First-principles data

With PBEsol+SOC, we obtain for tetragonal lanthanum cerium tin oxide LaCe₂SnO in #123 a calculated band-gap energy of 0.0 eV.